Simulation summary

r2SCAN+rVV10 gives the ligand transfer F* + Si(CH3)4 → CH3* + SiF(CH3)3, which hands CH3 to a top Hf atom (originally bonded to 6 F) on HfF4(100) (lateral cell area of 1.52 nm²) an interatomic C-Hf distance in the activated complex (bond made by the reaction) of 2.29 angstrom, an interatomic Si-F distance in the activated complex (bond made by the reaction) of 2.06 angstrom, a Si-C separation at the saddle point (bond broken in the reaction) of 2.57 angstrom, a F-Hf separation at the saddle point (bond broken in the reaction) of 1.98 angstrom and a lower bound on the imaginary frequency of the first-order saddle point of 189 1/cm.